| Formula | Theory | Remark | Dielectric layer mass density [g cm⁻³] | Electronic contribution to the insulator's dielectric constant |
|---|---|---|---|---|
| a-Mg0.6Sc0.4O1.2 deposited on 4H-SiC | r2SCAN | a learned potential made the glass | 3.260 | 3.437 |
| amorphous Pr2Zr2O7 on 4H-SiC | r2SCAN | a learned potential made the glass | 5.967 | 4.306 |
| a-La2Si2O7 deposited on ML WSe2 | r2SCAN | a learned potential made the glass; this method failed its lab check | 4.480 | 3.163 |
| a-SiO1.22N0.52 deposited on InGaAs2 | r2SCAN | a learned potential made the glass; this method failed its lab check | 2.412 | 2.592 |
| a-Hf0.6Al0.4O1.8 deposited on InP | r2SCAN | a learned potential made the glass; this method failed its lab check | 6.799 | 3.499 |
| a-Ga0.7Nb0.3O1.8 deposited on ML MoS2 | r2SCAN | a learned potential made the glass; this method failed its lab check | 4.280 | 3.360 |
| a-Al0.5Mg0.5O0.91N0.23 deposited on 4H-SiC | r2SCAN | a learned potential made the glass | 2.876 | 3.073 |
| amorphous Si0.9Zn0.1O1.9 on monolayer MoS2 | r2SCAN | a learned potential made the glass; this method failed its lab check | 2.321 | 2.149 |
| a-La0.7Al0.3O1.5 deposited on SiGe | r2SCAN | a learned potential made the glass; this method failed its lab check | 5.406 | 3.782 |
| a-Ta0.9Ge0.1O2.45 deposited on Si | r2SCAN | a learned potential made the glass; this method failed its lab check | 6.379 | 3.725 |
| a-Y0.6Al0.4O0.91N0.39 deposited on Si | r2SCAN | a learned potential made the glass; this method failed its lab check | 4.346 | 4.072 |
| amorphous Lu0.6Ta0.4O1.16N0.5 on GaN | r2SCAN | a learned potential made the glass | 9.192 | 4.696 |
| a-GeO2 deposited on InAs | r2SCAN | a learned potential made the glass; this method failed its lab check | 3.559 | 2.553 |
| a-Ti0.6Hf0.4O2 deposited on Ge | r2SCAN | a learned potential made the glass; this method failed its lab check | 5.607 | 4.509 |
| amorphous Tb0.8Ge0.2O1.16N0.29 on 4H-SiC | r2SCAN | a learned potential made the glass | 7.358 | 4.140 |
| amorphous Dy0.7Hf0.3O1.2N0.3 on GaN | r2SCAN | a learned potential made the glass | 8.447 | 4.355 |
| a-Zn0.7Zr0.3O1.3 deposited on Si | r2SCAN | a learned potential made the glass; this method failed its lab check | 5.411 | 4.163 |
| a-Sc0.6Zr0.4O1.7 deposited on Si | r2SCAN | a learned potential made the glass; this method failed its lab check | 4.376 | 4.329 |
| a-Mg0.7Si0.3O1.3 deposited on Si | r2SCAN | a learned potential made the glass; this method failed its lab check | 2.801 | 2.596 |
| a-Zr0.9La0.1O1.95 deposited on GaN | r2SCAN | a learned potential made the glass | 5.356 | 4.471 |
| a-HfO2 deposited on ML MoSe2 | r2SCAN | a learned potential made the glass; this method failed its lab check | 8.912 | 4.128 |
| a-B2Ge2O7 deposited on 4H-SiC | r2SCAN | a learned potential made the glass | 2.690 | 2.238 |
| a-Al0.6Ge0.4O1.7 deposited on 4H-SiC | r2SCAN | a learned potential made the glass | 3.265 | 2.612 |
| a-Ga0.6Si0.4O1.7 deposited on GaN | r2SCAN | a learned potential made the glass | 3.469 | 2.606 |
| a-Sc0.6Ga0.4O1.5 deposited on GaN | r2SCAN | a learned potential made the glass | 4.080 | 3.762 |
| amorphous Ca0.6La0.4O1.2 on Si | r2SCAN | a learned potential made the glass; this method failed its lab check | 4.189 | 3.529 |
| a-CaHfO3 deposited on 4H-SiC | r2SCAN | a learned potential made the glass | 5.965 | 3.475 |
| a-Hf0.9Y0.1O1.19N0.51 deposited on 4H-SiC | r2SCAN | a learned potential made the glass | 9.063 | 5.039 |
| amorphous Hf0.8Ga0.2O1.9 on GaN | r2SCAN | a learned potential made the glass | 8.430 | 4.051 |
| amorphous MgO on GaSb | r2SCAN | a learned potential made the glass; this method failed its lab check | 2.906 | 2.899 |
| a-Al0.5La0.5O1.29N0.14 deposited on 4H-SiC | r2SCAN | a learned potential made the glass | 4.866 | 3.644 |
| a-Ta0.9Al0.1O2.4 deposited on Ge | r2SCAN | a learned potential made the glass; this method failed its lab check | 6.533 | 3.785 |